Within HSEsol, the (11-20) surface of CsClF6 in R-3 (3.9 Å film) is found to have a theoretical bandgap of 4.1 eV.